- orthorhombic SbSBr (antimony sulfide bromide) [Pnma, #62]: DFT-HSE06 computed least direct gap 2.49 eV [experiment: band gap 2.2 eV (single crystal, photoconductivity spectrum)]
- rocksalt strontium monoxide [Fm-3m, #225], structure from r2SCAN relaxation: QSGW computed least direct gap 7.39 eV [experiment: smallest direct gap 5.79 eV (NaCl type, single crystal, 2 K, direct gap at X point)]